Calculated properties

At the derived from the RPA on the spins' coupling (on r²SCAN+U's orbitals) level, FeCl2F (Immm) shows a ΔE_RPA = E(FM) − E(lowest antiparallel order) of 80 meV per magnetic atom.

According to r2SCAN, RbSr2AsI2 (C2/m) has a D_calc of 4.03 g/cm³ and a cohesive energy of 3.23 eV per atom.

At the r2SCAN level, AgFNO3Rb (No. 187) shows an E_form of -1.05 eV per atom.

According to r²SCAN+U, Cu2O3 (No. 15) has a D_calc of 5.82 g/cm³ and an energy relative to competing phases of 135 meV/atom.

At the HSE06 fit to orders, Monte Carlo level, Ba3SrCa4Re8O24 (Pmm2) (transition: Néel) shows a Néel point from a fit to magnetic orders with the HSE06 hybrid functional of 1090 K.

At the r²SCAN+U level, the calcium cobalt oxide Ca3Co2O5 (No. 31) shows a maximum on-site magnetic moment of 2.46 μB and a min(E_non-FM) − E_FM of -73 meV per magnetic atom.

At the r2SCAN level, iron(III) selenide (Fe2Se3) (No. 36) shows a mean atomic volume of 24.5 Å3/atom.

According to r²SCAN+rVV10, the iron indium selenide FeInSe3 (No. 156) has a mean atomic volume of 24.8 Å3/atom.

According to r2SCAN, the calcium ruthenium niobium oxide Ca2RuNbO7 (No. 46) has a mean atomic volume of 12.6 Å3/atom.

At the r2SCAN level, the platinum gold iridium oxide Pt2Au2IrO5 (No. 6) shows an energy relative to competing phases of 50 meV/atom and a DOS at E_F of 0.28 per eV per atom.

According to r2SCAN, Pd4S (P-421c) has a D_calc of 10.20 g/cm³, an energy relative to competing phases of -2 meV/atom, a cohesive energy of 4.09 eV per atom and a DOS at E_F of 0.49 per eV per atom. In the lab, it shows a density of 10.27 g/cm³ (single crystal, 298 K).

According to r²SCAN+U, the cobalt iridium oxide CoIrO3 (No. 31) has a D_calc of 8.98 g/cm³, an energy relative to competing phases of 25 meV/atom and a DOS at E_F of 0.30 per eV per atom.

According to r²SCAN+rVV10, WRh3As5 (Pm) has an E_form of -0.41 eV per atom.

At the r2SCAN level, Cd2Sc2O5 (C2/m) shows an E_form of -2.66 eV per atom.

According to r2SCAN, the calcium magnesium iron telluride CaMgFeTe3 (No. 99) has a calculated E_gap of 0.26 eV.

At the r²SCAN+rVV10 level, the nickel tin telluride NiSn2Te3 (No. 123) (remark: the magnetic order is undecided) shows a maximum on-site magnetic moment of 0.52 μB, a magnetisation μ_0M of 0.00 T, a magnitude of the spin polarisation of the Fermi-level density of states of 0.00 % and a min(E_non-FM) − E_FM of -3 meV per magnetic atom.